Simulation summary

r2SCAN predicts that MgZr2Au3 (No. 123) has a formation energy per atom of -0.57 eV per atom.
PET-OMAD-S (machine-learned potential) predicts that ordered Hg0.5Cd0.5S0.5Te0.5 (No. 160) (remark: without LO-TO splitting) has a top zone-centre optical mode of 255 cm^-1.